DFT results

| formula | system | functional | remark | ETS − E(separated reactants) [eV] | Eb,rev referenced to the adsorbed products [eV] |
|---|---|---|---|---|---|
| hydroxylated α-cristobalite SiO2(101) with 4.9 single silanols per nm² | reaction O-HfCl3* + OH → O-HfCl2(OH)* + Cl (ligand's substitution by a radical; following O-H* + HfCl4 → O-HfCl3* + HCl; the grafted Hf is bonded to one O and one OH of the surface), 1.63 nm² cell | r2SCAN+rVV10 | not checked against measurements; a lower path may exist; the saddle may be that of another motion | -0.80 | 0.02 |